First-principles data

r²SCAN+D3(BJ) run on BaSrPt₈B₂ in P6/mmm, No. 191, neutral Ba self-interstitial (Baᵢ), 36-atom cell, from the pure elements (remark: doubtful: it includes the strain energy of another functional's geometry) finished: formation energy = 3.64 eV
PET-OMAD-S (machine-learned potential) run on LaCu2InGe in P4/nmm finished: lowest optical phonon at the zone centre (negative if imaginary) = 38.14 cm⁻¹
MACE-MPA-0+D3(BJ) (machine-learned potential) run on Ca₂LaInSe₃S in Pm, No. 6 finished: bulk modulus = 40 GPa
r²SCAN+rVV10 run on Hf3NbN4 in R-3m, (11-20) surface, 7.9 Å film finished: surface energy = 3.09 J/m2
BEEF-vdW run on BaOsRhP₂ in I-4m2, No. 119 finished: density of states within about 0.4 eV of the Fermi level = 0.389 states/eV per atom
BLYP+D3 run on Ga₃AlPSb₃ in Amm2, No. 38, Si on the Sb site (SiSb) (next to 4 Ga), 1 in 12 (remark: doubtful: it includes the strain energy of another functional's geometry) finished: substitution energy = 0.53 eV
GGA-PBEsol run on K₂MoOF₅ in I4mm, No. 107 (remark: doubtful) finished: electron effective mass = 6.04 m_e
BLYP run on CoIrSi₄ in P4/mmm, No. 123 finished: density of states within about 0.4 eV of the Fermi level = 0.333 states/eV per atom
r²SCAN+D3(BJ)-ATM run on Ag₂AsS₃(0 1 0) in Imm2, No. 44, 5.7 Å film finished: work function = 5.48 eV
r²SCAN run on Ag₄Cu₃Al(11-20) in R3m, No. 160, 7.0 Å film finished: mean distance to the nearest neighbour = 2.570 Å, distance between the film's outermost nuclei = 5.825 Å, shortest distance between two atoms = 2.380 Å
r²SCAN+D3(BJ)-ATM run on Hf₂Pt₂GaBi in I-42d, No. 122 finished: formation energy = -0.92 eV/atom
GGA-PBEsol run on Nb2CSb in R-3m, (11-20) surface, 8.2 Å film finished: density of states within about 0.2 eV of the Fermi level = 0.837 states/eV per atom
HSE run on Cs₂CuAuI₆ in I4/mmm, No. 139, neutral Cs self-interstitial (Csᵢ), 30-atom cell, from the pure elements (remark: doubtful: it includes the strain energy of another functional's geometry) finished: formation energy = -1.27 eV
GGA-PBEsol run on PtAg₃HgCu₃ in Pmmm, No. 47 (remark: doubtful: the cell and its end members may not have kept one structure) finished: energy of mixing from PtHg4Cu3 and PtAg4Cu3 in the Pmmm structure = -13.07 meV/atom
GGA-PBEsol run on CoPt₃ in Pm-3m, No. 221, Nb on the Co site (NbCo), 11.1% Nb finished: density of states within about 0.4 eV of the Fermi level = 1.305 states/eV per atom, spin polarisation near the Fermi level = -42.00 %, net spin moment of the cell = 22.56 μB, largest spin moment on one atom = 1.966 μB
HSE12s run on CaAu₂AgZn₂ in P-3m1, No. 164 finished: density of states within about 0.2 eV of the Fermi level = 0.321 states/eV per atom
HSEsol run on Sr₅Al₅Sn in P-6m2, No. 187, Hg on the Al site (HgAl) (3-fold site), 1 in 20 finished: density of states within about 0.4 eV of the Fermi level = 0.326 states/eV per atom
HSE run on AgZn₂AlTe₄ in I-42m, No. 121, Ga on the Al site (GaAl), 1 in 4 finished: calculated widest gap near the Fermi level = 1.886 eV, calculated gap between filled and empty levels = 1.886 eV
MVS run on Sc₂ZrO(1 0 0) in Cmmm, No. 65, 9.5 Å film finished: work function = 3.65 eV
PET-OMat-S (machine-learned potential) run on BaSn₂Te₃(0 1 0) in C2/c, No. 15, 9.9 Å film finished: surface energy = 0.18 J/m2
GGA-PBEsol run on B2 W₀.₅Mo₀.₅ in Pm-3m, No. 221, neutral missing Mo atom (VMo), 32-atom cell finished: density of states within about 0.4 eV of the Fermi level = 0.516 states/eV per atom
r²SCAN+rVV10 run on Hf₂Sn(0 0 1) in I4/mmm, No. 139, 19.2 Å film finished: work function = 4.03 eV
r²SCAN+D3(BJ) run on Ga₇BAs₄Sb₄ in Amm2, No. 38, Se on the As site (SeAs) (site 1 of 3), 1 in 8 (remark: doubtful) finished: substitution energy = 0.45 eV
HSEsol run on Pt₂AgZn₂(1 0 1) in P4/mbm, No. 127, 10.5 Å film (remark: doubtful: it includes the strain energy of another functional's geometry) finished: surface energy = 1.71 J/m2